Simulation summary

Q: What does LDA give for Ta2O5 (I4/mmm) (remark: doubtful: it includes the strain energy of another functional's geometry)?
A: The ΔE (vs. Pmmn phase) is 185.5 meV per atom.

Task: estimate the WC result for HZO (I4₁/a) (remark: doubtful: it includes the strain energy of another functional's geometry).
Answer: ΔE (vs. Pmmn phase) 0.12 meV per atom

Q: What does LDA give for Ag₃Sb (Pmm2) (remark: doubtful: it includes the strain energy of another functional's geometry)?
A: The ΔE (vs. Pmmn phase) is 52.14 meV per atom.